Simulation summary

When ZrNb$_2$CN$_2$ (Imm2, orthorhombic) is calculated with HSE06 hybrid DFT, the density of states within about 0.2 eV of the Fermi level is 0.262 states/eV per atom.
When NbW$_2$Pt$_3$ (P4/mmm, tetragonal) is calculated with PBEsol+SOC, the density of states within about 0.2 eV of the Fermi level is 0.717 states/eV per atom.
We ran r2SCAN+SOC on BaSrAgGe (R3m, rhombohedral) and found that its density of states within about 0.2 eV of the Fermi level is 0.710 states/eV per atom and its mean Fermi velocity is 2.808 10⁵ m/s.
We ran HISS on BaCo2Sb2 (I4/mmm) (on the lattice of BaRh2Sb2) (remark: doubtful: the cell isn't fully relaxed) and found that its density of states within about 0.2 eV of the Fermi level is 0.455 states/eV per atom, its spin polarisation near the Fermi level is -33.27 % and its largest spin moment on one atom is 2.357 μB.
We ran r2SCAN+D3(BJ) on GeTe (Cmc2$_1$, orthorhombic) (cell parameters taken from SiTe) and found that its density of states within about 0.2 eV of the Fermi level is 0.168 states/eV per atom and its mean Fermi velocity is 3.888 10⁵ m/s.
We ran DFT (PBEsol) on Sc$_2$C (P$\bar{3}$m1, trigonal) (under biaxial strain of -1% in the (0001) plane) and found that its density of states within about 0.2 eV of the Fermi level is 0.873 states/eV per atom, its mean Fermi velocity is 2.164 10⁵ m/s, its energy relative to the unstrained cell is 2.675 meV/atom and its mean in-plane stress, positive in tension is -2.561 GPa.
When CdGaBiSe (R3m, rhombohedral) is calculated with DFT-LDA, the density of states within about 0.2 eV of the Fermi level is 0.027 states/eV per atom, the shear modulus (Hill average) is 21.65 GPa, the Young's modulus (Hill average) is 56.82 GPa, the elastic constant C11 is 84.25 GPa, the elastic constant C12 is 35.36 GPa and the elastic constant C13 is 29.90 GPa.
When PdAuIn2 (P-3m1) (-1.5% biaxial strain in the (0001) plane) is calculated with r2SCAN meta-GGA, the density of states within about 0.2 eV of the Fermi level is 0.439 states/eV per atom, the mean Fermi velocity is 8.927 10⁵ m/s, the energy relative to the unstrained cell is 4.248 meV/atom and the mean in-plane stress, positive in tension is -1.981 GPa.
We ran HSE12s on Mn$_2$FeSn$_3$ (Cmmm, orthorhombic) and found that its density of states within about 0.2 eV of the Fermi level is 0.331 states/eV per atom, its spin polarisation near the Fermi level is -0.75 % and its largest spin moment on one atom is 4.323 μB.
When Al$_5$N$_2$As$_3$ (Imm2, orthorhombic) is calculated with MS2, the density of states within about 0.2 eV of the Fermi level is 0.044 states/eV per atom.
When D023 Pd$_3$In (+2% uniaxial deformation along [001], cell otherwise fixed) is calculated with DFT (PBEsol), the density of states within about 0.2 eV of the Fermi level is 0.495 states/eV per atom, the energy relative to the unstrained cell is 3.930 meV/atom and the uniaxial stress, positive in tension is 3.954 GPa.
We ran optB88-vdW on La$_2$PdIrGa$_4$ (Amm2, orthorhombic) and found that its density of states within about 0.2 eV of the Fermi level is 0.627 states/eV per atom.
When Mg$_2$PtAg (Fm$\bar{3}$m, cubic) is calculated with HSE12s, the density of states within about 0.2 eV of the Fermi level is 0.273 states/eV per atom and the mean Fermi velocity is 12.31 10⁵ m/s.
We ran r2SCAN+D3(BJ) on Zr$_2$NbTe$_2$ (I4/mmm, tetragonal) and found that its density of states within about 0.2 eV of the Fermi level is 0.502 states/eV per atom, its shear modulus (Hill average) is 37.92 GPa, its Young's modulus (Hill average) is 93.03 GPa, its elastic constant C11 is 161.1 GPa, its elastic constant C12 is 88.97 GPa and its elastic constant C13 is 15.78 GPa.
We ran r2SCAN meta-GGA on Cu$_2$Ga$_2$Al (P$\bar{3}$m1, trigonal) and found that its density of states within about 0.2 eV of the Fermi level is 0.328 states/eV per atom, its Drude plasma energy (mean over directions) is 7.280 eV, its Drude plasma energy (in the basal plane) is 7.074 eV, its Drude plasma energy (along c) is 7.675 eV, its resistivity times mean free path, ρλ (mean over directions) is 9.721 10⁻¹⁶ Ω m² and its resistivity times mean free path, ρλ (in the basal plane) is 10.38 10⁻¹⁶ Ω m².
When Zr$_4$C$_3$N (P4/mmm, tetragonal) is calculated with MS0, the density of states within about 0.2 eV of the Fermi level is 0.190 states/eV per atom.